{"formula": "zinc-blende aluminum phosphide", "case": "substitutional Y impurity at the Al site", "xc": "HSE06", "remark": "this charge state isn't settled", "nearest-neighbour distance dNN of Y (neighbour: P), charge +1 [Å]": 2.64, "off-center distance of the Y dopant, charge state +1 [Å]": 0.57, "nearest-neighbour distance dNN of Y (neighbour: P), charge 0 [Å]": 2.59, "off-center distance of the Y dopant, charge state 0 [Å]": 0.15}